Calculated properties

the gas-phase ion-pair formation e⁻ + MoOCl(NEtMe) → MoOCl⁻ + NEtMe⁺ (rearranged) + e⁻ was studied in CCSD(T)//ωB97X-D3(BJ) (remark: not checked against measurements; some of this molecule's thresholds have a large triples correction; a ground state's spin is unsure), where its thermochemical threshold at 0 K equals 7.15 eV. One impact of a neutral 50 eV Ar atom on hydroxylated monoclinic HfO2(-111), with 2.3 terminal OH, 2.3 bridging OH and 2.3 H2O per nm² (incident along the normal, aimed at a point 0.1 Å from the highest Hf atom, on a line that passes 1.78 Å from O 1.0 Å below the top and 0.10 Å from Hf 2.1 Å below the top, slab at 0 K) was studied in r²SCAN (remark: not checked against measurements; the pseudopotentials make the closest collision's repulsion too high; one trajectory, not a mean; too near zero to tell its sign), where its permanent energy change of the relaxed substrate and any sputtered or scattered species at rest, referenced to the unbombarded substrate and free projectile equals 0.09 eV. A C atom (bonded to 3 H and Al; one of 2 alike) of intact adsorbed AlMe2Cl on amorphous SiO$_{2}$ with 4.1 F atoms/nm² (coverage 0.69 per nm²) was studied in r2SCAN on r2SCAN+rVV10 geometries (remark: one small patch, and a learned potential made the glass; the surface is metastable, as it has a lower form; at best metastable, as a reacted form is lower), where its ground-state Bader charge of C equals -0.74 e, its Bader charge on C in the core-hole state, including the charge of the hole equals -1.37 e, its change in adsorbate Bader electron population from the ground state to the core-hole state (overestimates electron transfer) equals 0.04 and its range of initial-state C 1s core-level shifts among like atoms (max − min) equals 0.27 eV. Sc+P co-substituted Hf$_{0.5}$Zr$_{0.5}$O$_{2}$ with the tetragonal P42/nmc structure (cation-site fractions: 9.38% Sc, 9.38% P) (stress-free, one quasi-random Hf13Zr13Sc3P3O64 cell) was studied in HSE (remark: the same calculation in r2SCAN+rVV10 missed its lab check; the tetragonal cell is distorted, and is tetragonal only on average; the cell is held, and may deform if free), where its mean static dielectric constant at fixed strain equals 31.7, its lowest principal clamped static permittivity ε^S equals 22.7, its intermediate principal static dielectric constant (strain-clamped) equals 31.3 and its highest principal static k value at fixed strain equals 41.1.